Simulation summary

When the gas-phase ion-pair formation e⁻ + BCl(OMe) → BCl⁻ + OCH3⁺ (rearranged) + e⁻ is calculated with PBE0-D3(BJ)//ωB97X-D3(BJ) (remark: not checked against measurements), the thermochemical threshold energy at 0 K is 11.52 eV.
We ran HSE06 on r2SCAN+rVV10 geometries on antipolar orthorhombic Pbca HfO₂ with a scandium cation fraction of 6.25% and a compensating oxygen-vacancy concentration of 1.56% of O sites (ε_xx = ε_yy = -3% referred to the polar phase's (001) plane, this phase's own lowest-energy orientation, one SQS realization, Hf₃₀Sc₂O₆₃) (remark: not checked against measurements) and found that its calculated band gap (counting any defect levels) is 5.14 eV.
We ran B2GP-PLYP-D3(BJ)//ωB97X-D3(BJ) on the gas-phase dissociation TiCl2(NEt2) → TiCl(NEt2) + Cl (remark: not checked against measurements) and found that its bond dissociation energy at 0 K is 4.88 eV.
When a Si vacancy near the Si₃N₄/Si(001) interface (3.8 Å into the Si from interface 2, at a site bonded to 4 Si) is calculated with HISS (remark: one site in one model; includes a wider rearrangement of the stack; not converged with the cell's size; the same calculation in HSE06 missed its lab check), the effective correlation energy U (charge 0) is 0.78 eV.